compound & symmetry & system & theory & remark & result & measured \\
\hline
Cu4OS & P-43m & (110) surface, 6.4 Å film & PBE+U+D3(BJ) & - & computed energy gap 0.93 eV & - \\
alpha-lithium metaaluminate (11$\bar{2}$0) & - & t$_{film}$ = 9.8 Å & rSCAN & - & electron affinity 2.02 eV & - \\
orthorhombic YSc$_3$InN$_5$ (010) & No. 44 & t$_{film}$ = 4.6 Å & GGA-PBEsol & - & computed energy gap 0.99 eV & - \\
MoSeTe & P-3m1 & sheet, 4 layers & HSE06@PBE & - & computed minimum direct band gap 1.836 eV & - \\
MoO3-II & P21/m & sheet, 2 layers & vdW-DF2 & - & ionization potential 8.66 eV & MoO3 (Pnma): ionisation energy 9.5 eV \\
ScInN2 & C2/m & neutral Sc-on-In antisite, 32-atom cell & r2SCAN+rVV10 & - & computed width of the largest electronic gap close to E$_F$ 1.863 eV; computed energy separation between the highest filled and lowest empty states 1.863 eV & - \\
orthorhombic Zn$_2$SSe & No. 21 & neutral vacancy on the selenium sublattice (VSe), +0.75% biaxial strain in the (110) plane (cubic {100}), 32-atom supercell, referenced to the pure elements & GGA-PBEsol & doubtful: it includes the strain energy of another functional's geometry & formation energy 3.68 eV & - \\
cubic Pt$_3$Hg (111) & No. 221 & t$_{film}$ = 9.3 Å & GGA-PBEsol & - & workfunction 5.28 eV & - \\
Janus SnSSe & P3m1 & sheet, 3 layers & PET-OMat-S+D3(BJ) (machine-learned potential) & - & cleavage energy 0.36 J/m² & - \\
trigonal YGa$_4$AlN$_6$ & No. 156 & carbon substituting for nitrogen (CN) (site 6 of 6), x_C = 16.7% & PBE0 & - & computed energy separation between the highest filled and lowest empty states 0.000 eV & - \\
hexagonal boron monophosphide & No. 187 & freestanding sheet, 1 monolayer & LAK & - & electron affinity 4.15 eV & - \\
orthorhombic TiTaSi$_4$ & No. 22 & - & GGA-PBEsol & - & lattice parameter a 4.777 angstrom; b lattice parameter 8.249 angstrom; c-axis lattice parameter 8.567 angstrom & - \\